Calculated properties

PBEsol predicts that Ti replacing Si at the Σ5 (310) symmetric tilt boundary about [001] in fluorite-structured NiSi₂ (Γ = 1/0.92 atoms/nm²) (remark: not checked against measurements; the solute relaxes over 1 Å off that site) has a lowest segregation energy, referenced to a substitutional site in bulk NiSi₂ (negative values favour segregation) of -0.75 eV.

r2SCAN gives Mn substituting for Ni at the coincidence interface of Si-terminated NiSi₂(111) with Ti-terminated TiN(111) (solute replacing the most compressed Ni atom, one per 0.88 nm², 7:12 surface-cell coincidence, 10.9° rotation, strain on TiN -2.8% and -2.8%) (remark: not checked against measurements; an idealized interface, with no sites tried inside the TiN) a ΔE_seg from a substitutional site in bulk NiSi₂ (negative = attractive) of 0.83 eV.